First-principles data

crystal; case; theory; remark; reactive adsorption energy from the gas (negative if exothermic) [eV]
trifluoroacetylacetone (enol) adsorbed on Si(100)-(2×1), with one H on each dimer atom; coverage 0.85 per nm², reacted: C5H6O2F3 (with H from the surface, on Si), 1 O-H bond opened and 1 O-H bond formed; ωB97M-V//r2SCAN+rVV10; "not checked against measurements; other products may be lower"; -1.65
ZrCp(NMe2)3 adsorbed on α-cristobalite SiO2(101) with 4.9 single silanols per nm²; coverage 0.61 per nm², reacted: ZrC11H24N3 (with H from the surface, on O); rev-vdW-DF2//r2SCAN+rVV10; "the same calculation in r2SCAN+rVV10 missed its lab check; other products may be lower"; -2.06
AlEt3 adsorbed on bare β-Ga2O3(010); coverage 0.73 per nm², reacted: split into AlC4H10 (on Ga and O) and C2H5 (on Ga), 1 Al-C bond opened; rev-vdW-DF2//r2SCAN+rVV10; "not checked against measurements; counts from the monomer, though the vapour can be largely dimers; the surface is metastable, as it has a lower form; other products may be lower"; -4.70
SiH3(NMe2) adsorbed on bare monoclinic HfO2(001); coverage 0.95 per nm², reacted: split into SiC2H8N (on Hf and O) and H (on Hf), 1 Si-H bond opened; ωB97M-V//r2SCAN+rVV10; "not checked against measurements; the surface is metastable, as it has a lower form; other products may be lower"; -3.11